| compound | space group | case | method | isotropic ¹³C hyperfine coupling a [MHz] | axial ¹³C hyperfine coupling b (A∥ = a + 2b) [MHz] | net spin on the atom (in its Voronoi cell) [electrons] |
|---|---|---|---|---|---|---|
| cubic diamond (C) | - | Sn–Al complex (SnC–AlC), charge 0, spin 1/2, about Cs symmetry, nucleus: C with 4 C at 1.50 to 1.55 Å, 4.33 Å from the atom with the most spin, mean of 2 alike | PBEsol on HSE06 geometries | 16.6 | 1.57 | 0.016 |
| 4H-SiC | P63mc | S on C's site next to interstitial C, 4H polytype, charge +1, spin 1/2, on the hexagonal site of C, about C1 symmetry, nucleus: C with 4 Si at 1.86 to 1.89 Å, 2.91 Å from the atom with the most spin | PBEsol on HSE06 geometries | 21.9 | 2.71 | 0.027 |